1. AlB2P3 (space group P3m1), at 12 GPa: SOGGA average volume per atom 13 Å^3/atom
2. TaNbC (space group P31m): GAM average volume per atom 14 Å^3/atom
3. Cu2MgSiSe4 (space group I-42m): DFT-PBEsol (remark: doubtful) average electronic part of the relative permittivity 8.711, directionally averaged long-wavelength refractive index 2.951
4. ZnGe2O5 (space group C2/c): DFT (LDA) calculated min. direct gap 2.043 eV